InCu3SrS4 (Ama2, no. 40) by r2SCAN => effective mass of electrons 0.24 m₀
InAl4NSb4 (I-4), at 1 GPa by r2SCAN => effective mass of electrons 0.10 m₀
ZrSe2O6 (P-3m1, no. 164), -3% biaxial strain parallel to (0001) by HSE06+D3 (remark: doubtful: it relaxed to a cell whose proportions differ from the given one's by over 8%) => effective mass of electrons 0.76 m₀
VAsO5 (P4/nmm, no. 129) by r2SCAN+D3(BJ) (remark: doubtful: two programs disagree under rev-vdW-DF2) => effective mass of electrons 2.13 m₀
GaAlAg2Te4 (I-4, no. 82) by r2SCAN => effective mass of electrons 0.11 m₀
CsCl-type BaO (Pm-3m) by LDA => effective mass of electrons 0.42 m₀ [experimental value: BaO (phase not stated): electron mass 0.59 m_e (600 K, Hall mobility)]
ThSeF2 (Pmmn, no. 59) by PBEsol (remark: doubtful) => effective mass of electrons 2.17 m₀
pyrochlore Sn2Bi2O7 (Fd-3m, no. 227), +2% biaxial strain parallel to (110) by HLE16 => effective mass of electrons 4.80 m₀
wolframite InTaO4 (P2/c), -3% uniaxial strain along [100] by LAK => effective mass of electrons 1.14 m₀
C46H26Br6N8O12 (P-1, no. 2), at a pressure of 3 GPa by SOGGA => effective mass of electrons 4.20 m₀
C9H11ClN2O (P-1), at 0.5 GPa by HSE06+D3 (remark: doubtful) => effective mass of electrons 4.74 m₀
La2UO6 (P-3m1, no. 164) by HSE06 => effective mass of electrons 3.50 m₀
In2Sc2YN5 (R3m, no. 160), under uniaxial strain of +0.75% in the [0001] direction by PBEsol => effective mass of electrons 0.54 m₀
Mg4HgSe2Te3 (R3m, no. 160), under uniaxial strain of -0.8% in the [11-20] direction by AM05 => effective mass of electrons 0.13 m₀
TeO2 (C2/c, no. 15) by mBEEF => effective mass of electrons 0.50 m₀
C18H12 (C2/c), at 0.5 GPa by r2SCAN+D3(BJ) => effective mass of electrons 1.16 m₀
SiSn (P3m1, no. 156), -2.25% biaxial strain parallel to (0001) by r2SCAN => effective mass of electrons 0.28 m₀
Co7K4O16 (P21, no. 4) by HSE06 (remark: doubtful: the cell isn't fully relaxed) => effective mass of electrons 7.77 m₀
BaSrTl4Se4 (P2/m) by r2SCAN => effective mass of electrons 0.45 m₀
C4S6 (P21/c, no. 14), (010) in-plane biaxial strain of -3%, no out-of-plane cell relaxation by r2SCAN+D3(BJ) (remark: doubtful) => effective mass of electrons 1.50 m₀
Al6P2AsSb3 (P3m1, no. 156) by HSE06 => effective mass of electrons 0.25 m₀
C4H10N2O4 (P212121, no. 19), -1% biaxial strain parallel to (001) by r2SCAN+D3(BJ) => effective mass of electrons 3.19 m₀
C5H9F4Hg2NO2 (P1, no. 1) by LDA => effective mass of electrons 1.38 m₀
ZrGe3O8 (C2/m) by r2SCAN => effective mass of electrons 0.33 m₀